When an O atom (bonded to 2 In and 1 Ga at 1.81 to 2.18 Å) in amorphous InGaZnO4 of low density (5.53 g/cm³) (defect-free, quenched sample 8) is calculated with HSE06 on r2SCAN geometries (remark: such values missed their lab check; a learned potential made the glass; the sign means little, as η is near 1), the ¹⁷O C_Q is 5.36 MHz.
We ran HSE06 on r2SCAN geometries on an O atom (bonded to 1 In, 1 Ga and 1 Zn; 3.36 Å from the defect) at interstitial H (charge -1; as H on metal; nearest metals Ga at 1.6 Å, Zn at 2.0 Å, Ga at 2.6 Å, Ga at 2.9 Å and Ga at 3.0 Å) in amorphous indium gallium zinc oxide with an atomic ratio of In:Ga:Zn = 1:3:2 (remark: such values missed their lab check; a learned potential made the glass; usually not the lowest form at this charge) and found that its ¹⁷O C_Q is 4.97 MHz.